{"formula": "PO* dissociation to O* and P* on the Mo(110) surface", "xc": "r2SCAN+rVV10//rev-vdW-DF2", "remark": "the same calculation in rev-vdW-DF2 missed its lab check", "activation energy from the adsorbed reactant [eV]": 0.17}
{"formula": "the reaction RuCp2* → Ru(Cp)* + (Cp)* on Ru(0001) precovered with 10.1 O per nm²", "case": "1.59 nm² cell", "xc": "r2SCAN+rVV10//rev-vdW-DF2", "remark": "the same calculation in rev-vdW-DF2 missed its lab check on clean surfaces' barriers; includes a transfer of charge that depends on the cell, and is probably overstated; DFT didn't follow the whole path", "activation energy from the adsorbed reactant [eV]": 1.82}
{"formula": "elementary step BCl2* + * → BCl* + Cl* on Rh(211)", "xc": "r2SCAN+rVV10//rev-vdW-DF2", "remark": "the same calculation in rev-vdW-DF2 missed its lab check; the slab's lower magnetic state isn't used", "activation energy from the adsorbed reactant [eV]": 0.00}
{"formula": "reaction TaH2(Cp)* → TaH2* + (Cp)* on Si-terminated TaSi2(10-12)", "xc": "r2SCAN+rVV10//rev-vdW-DF2", "remark": "the same calculation in rev-vdW-DF2 missed its lab check; the surface itself rearranges; the path may rise further; the barrier may be far too high, as the path may not begin at the reactant's lowest pose; only an estimate, as no saddle converged", "activation energy from the adsorbed reactant [eV]": 2.86}